nitrogen replacing one silicon atom in the topmost atomic plane of the cobalt/silicon-terminated (100) surface of CoSi, structural relaxation displaces nitrogen from the site; BEEF-vdW on rescaled rev-vdW-DF2 geometries (remark: the same calculation in rev-vdW-DF2 missed its lab check on pure metals); segregation energy (from the like site 4.4 Å deep, negative if this site is favored) -1.77 eV